First-principles data

When Co7AgCuSn3 (space group No. 44) is calculated with r2SCAN, the energy of formation is 0.17 eV/atom.

When Y5O (space group R-3m) is calculated with SevenNet-l3i5 (machine-learned potential), the energy of formation is -0.73 eV/atom.

We ran vdW-DF on TaCoIr (space group P63/mmc) (remark: doubtful: it includes the strain energy of another functional's geometry) and found that its energy of formation is -0.45 eV/atom.

We ran WC on Ba2Ag4CuGe3 (space group No. 115) (remark: doubtful: it includes the strain energy of another functional's geometry) and found that its energy of formation is -0.26 eV/atom.

When Mg2Pb3S3Se2 (space group No. 166) is calculated with r2SCAN, the energy of formation is -0.98 eV/atom.

We ran HSE06 on ordered Cd0.6Zn0.4S0.6Te0.4 (space group No. 119) (remark: doubtful: it includes the strain energy of another functional's geometry) and found that its energy of formation is -0.67 eV/atom.

When TiPSe (space group Immm) is calculated with AM05 (remark: doubtful: it includes the strain energy of another functional's geometry), the energy of formation is -1.04 eV/atom.

We ran PBEsol on NaBa3Ta2O9 (space group No. 164) and found that its energy of formation is -2.81 eV/atom.